DFT results

Within r2SCAN meta-GGA, the (110) surface of cubic FeMoTa2 (space group Fm-3m) (6.6 Å film) (remark: doubtful) is found to have an electronic DOS in a window of about ±0.2 eV centered on the Fermi energy of 0.884 states/eV per atom.
The (010) surface of orthorhombic Ni2Y3Si2 (space group Immm) (6.1 Å film) was studied in optPBE-vdW, where its electronic DOS in a window of about ±0.2 eV centered on the Fermi energy equals 1.105 states/eV per atom.